First-principles data

| Crystal | Symmetry | Case | Theory | Remark | Result |
|---|---|---|---|---|---|
| ordered Si0.5Ge0.3Sn0.2 | R3m | uniaxial strain ∥ [0001]: +1.2% | DFT-r2SCAN | - | energy relative to the unstrained cell 1.508 meV/atom; uniaxial stress, positive in tension 1.786 GPa |
| cubic double perovskite Ba2BiTaO6 | - | uniaxial strain ∥ [111]: +3% | AM05 | - | energy relative to the unstrained cell 3.355 meV/atom; uniaxial stress, positive in tension 2.123 GPa |
| ordered SrHf0.5Ti0.5O3 | I4/m | +3% biaxial strain parallel to (110), zero out-of-plane strain | DFT-PBEsol | - | energy relative to the unstrained cell 28.08 meV/atom; mean in-plane stress, positive in tension 11.21 GPa |
| Si3Ge2Sn | P3m1 | uniaxial strain ∥ [0001]: +0.5% | CHGNet 0.3.0 (machine-learned potential) | - | energy relative to the unstrained cell 0.044 meV/atom; uniaxial stress, positive in tension 0.164 GPa |
| ordered Si2.25Ge0.75N4 | P1 | -1.5% biaxial strain parallel to (100), zero out-of-plane strain | DFT-PBE | - | energy relative to the unstrained cell 7.980 meV/atom; mean in-plane stress, positive in tension -7.802 GPa |
| GeS | R3m | -2% biaxial strain in the (0001) plane | rev-vdW-DF2 | - | energy relative to the unstrained cell 5.479 meV/atom; mean in-plane stress, positive in tension -2.082 GPa |
| SrZn13 | Fm-3c | -3% biaxial strain in the (001) plane, other dimensions held | MACE-MPA-0 (machine-learned potential) | - | energy relative to the unstrained cell 16.73 meV/atom; mean in-plane stress, positive in tension -5.925 GPa |
| GaSe | - | atomically thin sheet, uniaxial ΔL/L0 = -1.5% along the in-plane direction orthogonal to a shortest lattice vector | PBE+D3 | - | energy relative to the unstrained cell 1.594 meV/atom; uniaxial stress, positive in tension -1.097 N/m |
| TiWO5 | Pmn2_1 | applied [100]–[001] shear of +1.2% | DFT-PBEsol | - | energy relative to the unstrained cell 0.108 meV/atom; shear stress 0.222 GPa |
| Sb2Te3 | R-3m | uniaxial strain ∥ [11-20]: +1.5%, transverse dimensions constant | PBE+D3(BJ) | - | energy relative to the unstrained cell 1.697 meV/atom; uniaxial stress, positive in tension 1.165 GPa |
| high quartz (SiO2) | - | uniaxial strain ∥ [11-20]: +2%, transverse dimensions constant | non-SCC DFTB (tight binding) | - | energy relative to the unstrained cell 3.361 meV/atom; uniaxial stress, positive in tension 4.137 GPa |
| ordered In0.75Ga0.25Te0.5Se0.5 | P3m1 | -1.6% isotropic strain within the (0001) plane | PBE+D3(BJ) | - | energy relative to the unstrained cell 3.757 meV/atom; mean in-plane stress, positive in tension -1.188 GPa |
| SrTiO3 | P4/mbm | +1.6% biaxial strain parallel to (110), zero out-of-plane strain | PET-OMAD-S+D3(BJ) (machine-learned potential) | - | energy relative to the unstrained cell 7.919 meV/atom; mean in-plane stress, positive in tension 6.564 GPa |
| 19H-SiC | - | +0.5% isotropic strain within the (10-10) plane | Tersoff (force field) | - | energy relative to the unstrained cell 0.899 meV/atom; mean in-plane stress, positive in tension 2.828 GPa |
| Bi3Sb | Pm | uniaxial strain ∥ [001]: +2.25%, transverse dimensions constant | PBE+D3 | - | energy relative to the unstrained cell 3.165 meV/atom; uniaxial stress, positive in tension 1.232 GPa |
| Ba3ZrTi2O9 | P4mm | uniaxial strain ∥ [001]: +1%, transverse dimensions constant | DFT-PBEsol | - | energy relative to the unstrained cell 0.649 meV/atom; uniaxial stress, positive in tension 1.665 GPa |
| InAlP2 | P-4m2 | +1% biaxial strain in the (001) plane | DFT-PBEsol | - | energy relative to the unstrained cell 1.440 meV/atom; mean in-plane stress, positive in tension 1.016 GPa |
| KLiTa2O6 | C2 | +1% biaxial strain in the (010) plane | DFT-PBEsol | - | energy relative to the unstrained cell 0.967 meV/atom; mean in-plane stress, positive in tension 1.379 GPa |
| CuInSSe | Pmm2 | uniaxial strain ∥ [100]: -0.75% | MACE-MPA-0 (machine-learned potential) | - | energy relative to the unstrained cell 0.253 meV/atom; uniaxial stress, positive in tension -0.460 GPa |
| WS2 | P6_3/mmc | +1.5% isotropic strain within the (0001) plane | GFN1-xTB (tight binding) | - | energy relative to the unstrained cell 5.536 meV/atom; mean in-plane stress, positive in tension 3.381 GPa |
| Cs3Cl2Br | Immm | uniaxial strain ∥ [100]: -3.6% | PET-MAD-S 1.6 (machine-learned potential) | - | energy relative to the unstrained cell 1.998 meV/atom; uniaxial stress, positive in tension -0.384 GPa |
| Sc2PCl2I | - | atomically thin sheet, strained +1.5% along both in-plane axes | DFT-PBEsol | - | energy relative to the unstrained cell 1.688 meV/atom; mean in-plane stress, positive in tension 1.125 N/m |
| Ba3Ti2SnO9 | Cmm2 | uniaxial strain ∥ [010]: +2.4%, transverse dimensions constant | rigid-ion Morse (force field) | doubtful | energy relative to the unstrained cell 6.790 meV/atom; uniaxial stress, positive in tension 6.669 GPa |
| HfSnSSe3 | - | sheet, +3% biaxial strain in its plane | DFT-r2SCAN | - | energy relative to the unstrained cell 16.64 meV/atom; mean in-plane stress, positive in tension 1.891 N/m |